Simulation summary

Q: What does transition-state theory on r2SCAN+rVV10 give for the reaction O-H* + Ru(EtCp)2 → O-Ru(EtCp)* + EtCpH (Ru(EtCp)2 = bis(ethylcyclopentadienyl)ruthenium) at a full inhibitor layer of bis(dimethylamino)dimethylsilane (bound by SiMe2(NMe2)2 + H* → SiC4H12N* + C2H7N; 1.8 per nm²) on amorphous Al2O3 with 7.2 OH per nm² (1.11 nm² cell, gas at 10 Pa) (remark: not checked against measurements; one patch of a glass that a learned potential made; the slab has a lower form; with estimated vibrations)?
A: The Arrhenius activation energy of the reaction from the adsorbed state (250 °C) is 3.39 eV, the log10 of the prefactor of the reaction from the adsorbed state in s⁻¹ (250 °C) is 11.9, the log10 of the rate constant of the reaction from the adsorbed state in s⁻¹ (250 °C) is -20.8, the log10 of the reverse rate constant in s⁻¹ (250 °C) is 10.2 and the log10 of the reaction probability per collision (250 °C) is -33.3.

Q: What does transition-state theory on rev-vdW-DF2//r2SCAN+rVV10 give for the reaction O-H* + Hf(NMe2)4 → O-Hf(NMe2)3* + HNMe2 (Hf(NMe2)4 = tetrakis(dimethylamido)hafnium) at a full inhibitor layer of pyrrole (bound by pyrrole + OH* → C4H4N* + H2O; 3.3 per nm²), less one molecule per cell, on amorphous HfO2 with 6.7 OH per nm² (1.19 nm² cell, gas at 10 Pa) (remark: not checked against measurements; from a constrained structure, not a true saddle; one patch of a glass that a learned potential made; the top may be a constrained point on the way into the layer; with estimated vibrations)?
A: The Arrhenius activation energy of the reaction from the adsorbed state (250 °C) is 0.31 eV, the log10 of the rate constant of the reaction from the adsorbed state in s⁻¹ (250 °C) is 4.5, the log10 of the reverse rate constant in s⁻¹ (250 °C) is 0.4 and the log10 of the reaction probability per collision (250 °C) is -6.9.

Q: What does transition-state theory on r2SCAN+rVV10 give for the reaction PH3 → PH2* + H* (with the H going to the surface's O, opening one of the surface's Si-O bonds) on amorphous SiO2 with 4.1 OH per nm² (1.45 nm² cell, gas at 10 Pa) (remark: this method missed its lab check on sticking probabilities; one patch of a glass that a learned potential made; the slab has a lower form)?
A: The Arrhenius activation energy of the reaction from the adsorbed state (250 °C) is 2.33 eV, the log10 of the prefactor of the reaction from the adsorbed state in s⁻¹ (250 °C) is 11.8, the log10 of the rate constant of the reaction from the adsorbed state in s⁻¹ (250 °C) is -10.6, the log10 of the reverse rate constant in s⁻¹ (250 °C) is 1.5 and the log10 of the forward rate per site in s⁻¹, ignoring the reverse reaction (250 °C) is -17.3.

Q: What does transition-state theory on r2SCAN+rVV10 give for the reaction N-H* + WF6 → N-WF5* + HF at a full inhibitor layer of acetic acid (bound by AcOH + NH2* → C2H3O2* + NH3; 4.3 per nm²) on a-Si3N4 with 4.3 NH2/nm² and 4.3 NH/nm² (supercell area 1.16 nm², p_gas = 10 Pa) (remark: not checked against measurements; its edge-sharing tetrahedra may be unusually reactive; one patch of a glass that a learned potential made; the slab has a lower form; with estimated vibrations)?
A: The Arrhenius activation energy of the reaction from the adsorbed state (400 °C) is 1.00 eV, the log10 of the prefactor of the reaction from the adsorbed state in s⁻¹ (400 °C) is 11.4, the log10 of the rate constant of the reaction from the adsorbed state in s⁻¹ (400 °C) is 3.9, the log10 of the reverse rate constant in s⁻¹ (400 °C) is 3.0, the Arrhenius activation energy of desorption of the gaseous product (400 °C) is 0.48 eV and the log10 of the prefactor of desorption of the gaseous product in s⁻¹ (400 °C) is 15.3.

Q: What does transition-state theory on optB88-vdW//r2SCAN+rVV10 give for the reaction [S]* + HfCp(NMe2)3 → NMe2* + [S]Hf(C5H5)(NMe2)2* (HfCp(NMe2)3 = (cyclopentadienyl)tris(dimethylamido)hafnium) at a full inhibitor layer of benzenethiol (bound by PhSH → C6H5* + S* + ½ H2; 1.9 per nm²) on Ru (0001), bare (supercell area 1.57 nm², p_gas = 10 Pa) (remark: not checked against measurements; from a constrained structure, not a true saddle; with estimated vibrations)?
A: The Arrhenius activation energy of the reaction from the adsorbed state (250 °C) is 1.56 eV, the log10 of the rate constant of the reaction from the adsorbed state in s⁻¹ (250 °C) is -6.7, the log10 of the reverse rate constant in s⁻¹ (250 °C) is 2.0 and the log10 of the forward rate per site in s⁻¹, ignoring the reverse reaction (250 °C) is -12.6.

Q: What does transition-state theory on optB88-vdW//r2SCAN+rVV10 give for the reaction Ru(EtCp)2 → C14H17Ru* + H* (by C-H scission; Ru(EtCp)2 = bis(ethylcyclopentadienyl)ruthenium) at a full inhibitor layer of acetylacetone (enol) (bound by Hacac → C5H7O2* + ½ H2; 2.7 per nm²) on Co (0001), bare (supercell area 1.47 nm², p_gas = 10 Pa) (remark: not checked against measurements; the inhibitors move aside, over an unknown barrier; with estimated vibrations)?
A: The Arrhenius activation energy of the reaction from the adsorbed state (250 °C) is 2.64 eV, the log10 of the rate constant of the reaction from the adsorbed state in s⁻¹ (250 °C) is -12.3, the log10 of the reverse rate constant in s⁻¹ (250 °C) is -1.5 and the log10 of the reaction probability per collision (250 °C) is -22.5.

Task: estimate the transition-state theory on rev-vdW-DF2//r2SCAN+rVV10 result for the reaction HfCp(NMe2)3 → C11H22HfN3* + H* (by C-H scission; HfCp(NMe2)3 = (cyclopentadienyl)tris(dimethylamido)hafnium) at a full inhibitor layer of butylamine (bound by BuNH2 → C4H10N* + ½ H2; 6.1 per nm²), less one molecule per cell, on Cu (111), bare (supercell area 1.48 nm², p_gas = 10 Pa) (remark: not checked against measurements; a higher saddle may lie on the way; a surface atom is drawn up, over an unknown barrier; an unconfirmed saddle; with estimated vibrations).
Answer: Arrhenius activation energy of the reaction from the adsorbed state (250 °C) 2.30 eV, log10 of the rate constant of the reaction from the adsorbed state in s⁻¹ (250 °C) -9.4 and log10 of the reaction probability per collision (250 °C) -24.9

Q: What does transition-state theory on rev-vdW-DF2//r2SCAN+rVV10 give for the reaction Hf(MeCp)2Me(OMe) → C14H19HfO* + H* (by C-H scission; Hf(MeCp)2Me(OMe) = methoxo(methyl)bis(methylcyclopentadienyl)hafnium) at a full inhibitor layer of 3-hexyne (bound by hexyne → C6H9* + ½ H2; 3.4 per nm²), less one molecule per cell, on W (110), bare (supercell area 1.48 nm², p_gas = 10 Pa) (remark: not checked against measurements; an unconfirmed saddle; with estimated vibrations)?
A: The Arrhenius activation energy of the reaction from the adsorbed state (250 °C) is 0.88 eV, the log10 of the rate constant of the reaction from the adsorbed state in s⁻¹ (250 °C) is 2.2, the log10 of the reverse rate constant in s⁻¹ (250 °C) is 3.7 and the log10 of the reaction probability per collision (250 °C) is -9.7.

Task: estimate the transition-state theory on optB88-vdW//r2SCAN+rVV10 result for the reaction [C4H4N]* + Ru(EtCp)2 → EtCp* + [C4H4N]Ru(EtCp)* (Ru(EtCp)2 = bis(ethylcyclopentadienyl)ruthenium) at a full inhibitor layer of pyrrole (bound by pyrrole → C4H4N* + ½ H2; 3.9 per nm²) on bare TiN(100) surface (supercell area 1.78 nm², p_gas = 10 Pa) (remark: not checked against measurements; from a constrained structure, not a true saddle; the constraint may raise the top; with estimated vibrations).
Answer: Arrhenius activation energy of the reaction from the adsorbed state (250 °C) 2.34 eV, log10 of the rate constant of the reaction from the adsorbed state in s⁻¹ (250 °C) -9.0, log10 of the reverse rate constant in s⁻¹ (250 °C) 8.6 and log10 of the forward rate per site in s⁻¹, ignoring the reverse reaction (250 °C) -16.8

Task: estimate the transition-state theory on r2SCAN+rVV10 result for the reaction [C4H9O3P]H* + Ru(EtCp)2 → [C4H9O3P]Ru(EtCp)* + EtCpH (Ru(EtCp)2 = bis(ethylcyclopentadienyl)ruthenium) at a full inhibitor layer of butylphosphonic acid (bound by BuPO3H2 + OH* → PC4H10O3* + H2O; 3.4 per nm²) on a-TiO2 (4.1 OH/nm²) (supercell area 1.46 nm², p_gas = 10 Pa) (remark: not checked against measurements; one patch of a glass that a learned potential made; with estimated vibrations).
Answer: Arrhenius activation energy of the reaction from the adsorbed state (250 °C) 2.75 eV, log10 of the prefactor of the reaction from the adsorbed state in s⁻¹ (250 °C) 12.7, log10 of the rate constant of the reaction from the adsorbed state in s⁻¹ (250 °C) -13.8, log10 of the reverse rate constant in s⁻¹ (250 °C) -1.1, Arrhenius activation energy of desorption of the gaseous product (250 °C) 1.33 eV and log10 of the prefactor of desorption of the gaseous product in s⁻¹ (250 °C) 16.1

Task: estimate the transition-state theory on optB88-vdW//r2SCAN+rVV10 result for the reaction MoCl5 → MoCl4* + Cl* at a full inhibitor layer of aniline (bound by aniline → C6H6N* + ½ H2; 3.4 per nm²), less one molecule per cell, on bare WC(0001), ending in W (0.88 nm² cell, gas at 10 Pa) (remark: not checked against measurements; from a constrained structure, not a true saddle; the true top may be higher; with estimated vibrations).
Answer: Arrhenius activation energy of the reaction from the adsorbed state (400 °C) 0.42 eV, log10 of the rate constant of the reaction from the adsorbed state in s⁻¹ (400 °C) 10.1, log10 of the reverse rate constant in s⁻¹ (400 °C) 12.0 and log10 of the forward rate per site in s⁻¹, ignoring the reverse reaction (400 °C) 4.1

Q: What does transition-state theory on HSE06-D3(BJ)//r2SCAN+rVV10 give for the reaction O-H* + MoO2Br2 → O-MoO2Br* + HBr on hydroxylated m-ZrO2(-111), bridging OH coverage 4.5 nm⁻² (supercell area 1.33 nm², p_gas = 10 Pa) (remark: r2SCAN+rVV10 missed its lab check on sticking probabilities; includes a rearrangement of the surface; the adsorbed molecule has a nearly broken bond; with estimated vibrations)?
A: The Arrhenius activation energy of the reaction from the adsorbed state (250 °C) is 0.57 eV and the log10 of the rate constant of the reaction from the adsorbed state in s⁻¹ (250 °C) is 6.3.

Q: What does transition-state theory on rev-vdW-DF2//r2SCAN+rVV10 give for the reaction O-H* + Ru(EtCp)(NC4H4) → O-Ru(EtCp)* + pyrrole (Ru(EtCp)(NC4H4) = (ethylcyclopentadienyl)(pyrrolyl)ruthenium) on a-Ta2O5 (4.7 OH/nm²) (supercell area 1.27 nm², p_gas = 10 Pa) (remark: this method missed its lab check on sticking probabilities; a lower path may exist; one patch of a glass that a learned potential made; the slab has a lower form)?
A: The Arrhenius activation energy of the reaction from the adsorbed state (250 °C) is 1.13 eV, the log10 of the rate constant of the reaction from the adsorbed state in s⁻¹ (250 °C) is 2.1, the log10 of the reverse rate constant in s⁻¹ (250 °C) is 10.0 and the log10 of the reaction probability per collision (250 °C) is -2.1.

Q: What does transition-state theory on optB88-vdW//r2SCAN+rVV10 give for the reaction C6H11O* + H2 → C6H12O + H* at a full inhibitor layer of 3-hexyne (bound by hexyne + H* → C6H11*; 2.8 per nm²) on Cu2O(100) with 5.6 bridging OH per nm² (a model of copper's native oxide) (1.43 nm² cell, gas at 10 Pa) (remark: r2SCAN+rVV10 missed its lab check on layers' densities and losses; an unconfirmed saddle; with estimated vibrations)?
A: The Arrhenius activation energy of the reaction from the adsorbed state (250 °C) is 1.04 eV, the log10 of the rate constant of the reaction from the adsorbed state in s⁻¹ (250 °C) is 1.8 and the log10 of the reaction probability per collision (250 °C) is -11.3.

Q: What does transition-state theory on rev-vdW-DF2//r2SCAN+rVV10 give for the reaction PCl3 → PCl2* + Cl* (opening one of the surface's Si-Ge bonds) on Si0.5Ge0.5(100)-(2×1), with one Cl on each dimer atom (1.22 nm² cell, gas at 10 Pa) (remark: this method missed its lab check on sticking probabilities; one random arrangement of the alloy)?
A: The Arrhenius activation energy of the reaction from the adsorbed state (250 °C) is 1.81 eV, the log10 of the rate constant of the reaction from the adsorbed state in s⁻¹ (250 °C) is -5.3, the log10 of the reverse rate constant in s⁻¹ (250 °C) is 4.9 and the log10 of the forward rate per site in s⁻¹, ignoring the reverse reaction (250 °C) is -15.3.

Task: estimate the transition-state theory on optB88-vdW//r2SCAN+rVV10 result for the reaction Ru(tmm)(CO)3 → Ru(tmm)(CO)2* + CO* (Ru(tmm)(CO)3 = tricarbonyl(trimethylenemethane)ruthenium) at a full inhibitor layer of trimethoxy(propyl)silane (bound by Si(nPr)(OMe)3 → SiC6H15O3* + ½ H2; 1.8 per nm²), less one molecule per cell, on bare Pt(111) (1.67 nm² cell, gas at 10 Pa) (remark: not checked against measurements; with estimated vibrations).
Answer: Arrhenius activation energy of the reaction from the adsorbed state (250 °C) 0.37 eV, log10 of the rate constant of the reaction from the adsorbed state in s⁻¹ (250 °C) 9.5, log10 of the reverse rate constant in s⁻¹ (250 °C) 9.7 and log10 of the forward rate per site in s⁻¹, ignoring the reverse reaction (250 °C) 4.2

Task: estimate the transition-state theory on HSE06-D3(BJ)//r2SCAN+rVV10 result for the reaction O-H* + Ru(EtCp)2 → O-Ru(EtCp)* + EtCpH (Ru(EtCp)2 = bis(ethylcyclopentadienyl)ruthenium) at a full inhibitor layer of butylphosphonic acid (bound by BuPO3H2 + OH* → PC4H10O3* + H2O; 1.4 per nm²), less one molecule per cell, on native oxide of tungsten, modeled as amorphous WO3 with 4.1 OH per nm² (supercell area 1.46 nm², p_gas = 10 Pa) (remark: not checked against measurements; from a constrained structure, not a true saddle; one patch of a glass that a learned potential made; with estimated vibrations).
Answer: Arrhenius activation energy of the reaction from the adsorbed state (250 °C) 1.54 eV, log10 of the rate constant of the reaction from the adsorbed state in s⁻¹ (250 °C) -1.7, log10 of the reverse rate constant in s⁻¹ (250 °C) 13.0 and log10 of the reaction probability per collision (250 °C) -7.3